First-principles data

crystal; symmetry; method; volume [Å³ per atom]
monoclinic La2Mn2C3; No. 12; r2SCAN; 15